Calculated properties

At the r2SCAN level, the point defect Nᵢ in titanium(IV) carbide (space group Fm-3m, #225) (most stable, N-for-C kick-out, N surrounded by 6 Ti, host C relaxed off lattice sites) shows a q_Bader(N) of -1.69 e and a volume of the N atom's Bader basin of 11.3 Å3.